First-principles data

epsilon-silver vanadium oxide, silicon substitutional on vanadium, site 4i at 0.37 0 0.58 | r2SCAN with HSE06 band edges (remark: further charges may be stable) | transition level above valence band (+2/0) 0.58 eV | transition level below conduction band (+2/0) 1.31 eV
UAl4 (Imma) | r2SCAN | net magnetic moment 0.0 μB/atom